DFT results

We ran r2SCAN on Th3P4 [I-43d] and found that its electronic permittivity is 18.7, its ionic permittivity is 15.7, its refractive index is 4.33, its birefringence is 0.000, its reflectance below the gap is 0.390 and its electronic polarisability is 33.3 Å³ per formula unit.
We ran r2SCAN and r2SCAN+rVV10 on AlSiAsS [P3m1] and found that its static dielectric constant is 8.3.
When Zr2Ru3Sb2 [R3m] is calculated with r2SCAN, the mean phonon frequency (Zr) is 185 cm-1, the mean phonon frequency (Ru) is 175 cm-1 and the mean phonon frequency (Sb) is 153 cm-1.
When Ag2Ga2Te3S [C2] is calculated with r2SCAN and r2SCAN+rVV10, the static dielectric constant is 11.6.